Task: estimate the DFT-r2SCAN result for Bi<sub>2</sub>HoO<sub>4</sub>Br [P4/mmm] (T/K = 300).
Answer: lattice component of thermal conductivity (κ<sub>l</sub>) 6.8 W/m·K, κ<sub>lat</sub> without phonon-isotope scattering 6.8 W/m·K, κ<sub>ph</sub> with boundary scattering for 100 nm grains 4.8 W/m·K, thermal diffusivity due to phonons 3.3 mm²/s, constant-volume heat capacity 2.05 MJ/(m³ K) and specific-heat-weighted anharmonic phonon linewidth in percent of frequency 2.7

Task: estimate the DFT-r2SCAN result for YGd<sub>3</sub>O<sub>6</sub> [R-3] (T/K = 300).
Answer: lattice component of thermal conductivity (κ<sub>l</sub>) 10 W/m·K, κ<sub>lat</sub> without phonon-isotope scattering 10 W/m·K, κ<sub>ph</sub> with boundary scattering for 100 nm grains 5.0 W/m·K, thermal diffusivity due to phonons 4.6 mm²/s, constant-volume heat capacity 2.20 MJ/(m³ K) and specific-heat-weighted anharmonic phonon linewidth in percent of frequency 1.7

Q: What does DFT-r2SCAN give for SrGa4S7 [Pmn21] (at 600 K)?
A: The phononic part of the thermal conductivity for heat flow along the crystallographic a axis is 0.52 W/m·K, the LTC along the b-axis is 0.73 W/m·K and the c-axis phonon thermal conductivity k<sub>ph</sub> is 0.62 W/m·K.

Task: estimate the DFT-r2SCAN result for raspite-type WPbO<sub>4</sub> (T/K = 600).
Answer: phononic part of the thermal conductivity for heat flow along the crystallographic a axis 0.86 W/m·K, LTC along the b-axis 1.1 W/m·K and c-axis phonon thermal conductivity k<sub>ph</sub> 0.73 W/m·K

In experiments on Cu3AsSe4 (I-42m), the thermal conductivity is 1.9 W/(m K) (300 K).
Task: estimate the DFT-r2SCAN result for Cu<sub>3</sub>AsSe<sub>4</sub> [I-42m] (T/K = 300).
Answer: lattice component of thermal conductivity (κ<sub>l</sub>) 4.2 W/m·K, κ<sub>lat</sub> without phonon-isotope scattering 4.2 W/m·K, κ<sub>ph</sub> with boundary scattering for 100 nm grains 2.4 W/m·K, thermal diffusivity due to phonons 2.3 mm²/s, constant-volume heat capacity 1.85 MJ/(m³ K) and specific-heat-weighted anharmonic phonon linewidth in percent of frequency 3.0

Q: What does r2SCAN+U give for FeNbO4 [C2/m] (at 600 K)?
A: The lattice component of thermal conductivity (κ<sub>l</sub>) is 4.5 W/m·K, the κ<sub>lat</sub> without phonon-isotope scattering is 4.5 W/m·K, the κ<sub>ph</sub> with boundary scattering for 100 nm grains is 3.5 W/m·K, the thermal diffusivity due to phonons is 1.5 mm²/s, the constant-volume heat capacity is 2.98 MJ/(m³ K) and the specific-heat-weighted anharmonic phonon linewidth in percent of frequency is 5.3.

Task: estimate the DFT-r2SCAN result for Li2WO3(TeO3) [P21/c] (at 300 K).
Answer: phononic part of the thermal conductivity for heat flow along the crystallographic a axis 2.6 W/m·K, LTC along the b-axis 1.8 W/m·K and c-axis phonon thermal conductivity k<sub>ph</sub> 2.1 W/m·K

Q: What does DFT-r2SCAN give for IrInO<sub>4</sub> [P2<sub>1</sub>/c] (T/K = 300)?
A: The phononic part of the thermal conductivity for heat flow along the crystallographic a axis is 15 W/m·K, the LTC along the b-axis is 15 W/m·K and the c-axis phonon thermal conductivity k<sub>ph</sub> is 18 W/m·K.